Task: estimate the r²SCAN result for an O atom (bonded to 1 In and 2 Ga; 3.59 Å from the defect) at interstitial H (charge -1; as a hydroxyl; nearest metals Ga at 2.3 Å, Ga at 2.8 Å, In at 3.3 Å, In at 3.3 Å and In at 3.6 Å) in amorphous InGaZnO4 generated with a cooling rate of 270 K/ps (remark: not checked against measurements; a learned potential made the glass; metals trap two of the electrons, and in HSE06 such forms are almost never as stable as charge +1; without the cell's charged background, about 0.2 eV higher per unit of positive charge; with the core hole its sign may differ).
Answer: initial-state O 1s binding-energy shift (relative to its element's mean in the defect-free film) 0.39 eV and initial-state O 1s binding-energy shift (relative to the same atom without the defect) -0.02 eV